{"formula": "beta-Ga2O3", "sg": "C2/m", "case": "N–H defect pair (N(O)–H(i)), 3-fold Ga-coordinated O site, mean distance 1.87 Å, total magnetic moment 1 μB for q = +1 and 0 μB for q = 0, metastable configuration for q = 0", "xc": "hybrid DFT (HSE06)", "remark": "one charge is never the lowest (negative U)", "transition level above valence band (+1/0) [eV]": 2.61, "transition level below conduction band (+1/0) [eV]": 1.60}
{"formula": "monoclinic HfO2", "sg": "P2_1/c", "case": "B interstitial", "xc": "DD-RSH-CAM", "remark": "a lower state may be missing; this method missed its lab check", "transition level above valence band (-1/-3) [eV]": 5.68, "transition level below conduction band (-1/-3) [eV]": 1.16}
{"formula": "GeSi3", "sg": "P-4m2", "case": "Nb on Si's site, an ordered alloy, on the 2g site with 2 Si + 2 Ge neighbours at a mean 2.38 Å", "xc": "DD-RSH-CAM", "remark": "less sure for a partly filled d or f shell; a charge may not be stable; this method missed its lab check", "transition level above valence band (+1/0) [eV]": 0.47, "transition level below conduction band (+1/0) [eV]": 0.39, "transition level above valence band (0/-1) [eV]": 0.50}
{"formula": "tausonite (SrTiO3)", "case": "Sc on the Sr site", "xc": "r2SCAN with HSE06 band edges + a hydrogenic model with r2SCAN's band mass", "remark": "less sure for a partly filled d or f shell; the host's gap is unsure; this method missed its lab check", "transition level above valence band (+1/0) [eV]": 3.33, "transition level below conduction band (+1/0) [eV]": 0.00}
{"formula": "InAl3As4", "sg": "P-43m", "case": "Pt on Al's site, an ordered alloy", "xc": "G0W0@r2SCAN + r2SCAN relaxation energies", "remark": "spin-orbit coupling matters here, and is left out; may be too deep; less sure for a partly filled d or f shell; not converged with the cell's size; not checked against measurements", "transition level above valence band (-1/-2) [eV]": 1.88}
{"formula": "CuAu-ordered Ga0.5Al0.5As", "sg": "P-4m2", "case": "Ir on the Ga site, atomically ordered alloy", "xc": "hybrid DFT (HSE06)", "remark": "spin-orbit coupling matters here, and is left out; less sure for a partly filled d or f shell", "transition level above valence band (+1/0) [eV]": 0.62, "transition level below conduction band (+1/0) [eV]": 1.22, "transition level above valence band (0/-1) [eV]": 1.00, "transition level below conduction band (0/-1) [eV]": 0.84}
{"formula": "alpha-Al2O3", "sg": "R-3c", "case": "Re on the Al site, M_tot = 3 μ_B at q = +1, M_tot = 2 μ_B at q = 0", "xc": "DD-r2SCAN", "transition level above valence band (+1/0) [eV]": 5.80, "transition level below conduction band (+1/0) [eV]": 4.34}
{"formula": "4H-SiC", "case": "Al–vacancy defect pair (Al(Si)–V(Si)), hk configuration on Si sites, total magnetic moment 3 μ_B for q = -2 and 2 μ_B for q = -3", "xc": "DFT (r2SCAN)", "remark": "the spin is unsure; the pair isn't bound at some charges; this method missed its lab check", "transition level above valence band (-2/-3) [eV]": 2.34, "transition level below conduction band (-2/-3) [eV]": 0.26}
{"formula": "diamond cubic Si", "case": "Au–C defect pair (Au(Si)–C(i)), M_tot = 2 μ_B at q = +1, M_tot = 1 μ_B at q = 0", "xc": "DD-r2SCAN", "remark": "the same atoms are lower as another defect; the spin is unsure", "transition level above valence band (+1/0) [eV]": 0.14, "transition level below conduction band (+1/0) [eV]": 1.01}
{"formula": "MgZn3Se4", "sg": "P-43m", "case": "C on Mg's site, an ordered alloy", "xc": "r2SCAN with HSE06 band edges", "remark": "a charge may not be stable; the host's gap may be too narrow", "transition level above valence band (+1/0) [eV]": 1.38, "transition level below conduction band (+1/0) [eV]": 1.26, "transition level above valence band (0/-1) [eV]": 1.49, "transition level below conduction band (0/-1) [eV]": 1.15, "transition level above valence band (-1/-2) [eV]": 2.35, "transition level below conduction band (-1/-2) [eV]": 0.28}
{"formula": "Al2SbAs", "sg": "P-4m2", "case": "C on Al's site, an ordered alloy", "xc": "hybrid DFT (HSE06)", "remark": "spin-orbit coupling matters here, and is left out; this method missed its lab check", "transition level above valence band (+1/0) [eV]": 0.90, "transition level below conduction band (+1/0) [eV]": 0.44, "transition level above valence band (0/-1) [eV]": 1.21, "transition level below conduction band (0/-1) [eV]": 0.13}
{"formula": "monoclinic ZrO2", "sg": "P21/c", "case": "Ba on Zr's site, net spin 2 μB at charge +2 and 1 μB at charge +1", "xc": "DD-r2SCAN", "remark": "the same atoms are lower as another defect; the host itself traps this carrier about as well", "transition level above valence band (+2/+1) [eV]": 0.96, "transition level below conduction band (+2/+1) [eV]": 5.05}
{"formula": "cubic ordered AlSb0.125As0.875", "sg": "F-43m", "case": "C on the Al site, ordered alloy, 16e Wyckoff site, mixed As3Sb1 coordination shell, average bond length 2.49 Å", "xc": "r2SCAN with HSE06 band edges", "remark": "a charge may not be stable; this method missed its lab check", "transition level above valence band (0/-1) [eV]": 1.57, "transition level below conduction band (0/-1) [eV]": 0.09}
{"formula": "zinc blende ZnS", "case": "vacancy on the Zn sublattice, M_tot = 1 μ_B at q = +1, M_tot = 0 μ_B at q = 0", "xc": "HISS", "remark": "this method missed its lab check", "transition level above valence band (+1/0) [eV]": 0.42, "transition level below conduction band (+1/0) [eV]": 3.50}
{"formula": "orthorhombic ordered Mg0.5Zn0.5O", "sg": "Pmc2_1", "case": "B on the Zn site, atomically ordered alloy", "xc": "r2SCAN with HSE06 band edges + a hydrogenic model with r2SCAN's band mass", "remark": "the host's gap may be too narrow; this method missed its lab check", "transition level above valence band (+1/0) [eV]": 3.78, "transition level below conduction band (+1/0) [eV]": 0.08}
{"formula": "cubic BN", "sg": "F-43m", "case": "vacancy on the B sublattice, overall spin moment 2 μB when the defect charge is +1, 3 μB when it is 0, metastable arrangement when it is +1", "xc": "DFT (r2SCAN)", "remark": "may be a broken-symmetry spin state; one charge would lose its carrier to a band; this method missed its lab check", "transition level above valence band (+1/0) [eV]": -0.22, "transition level below conduction band (+1/0) [eV]": 5.22}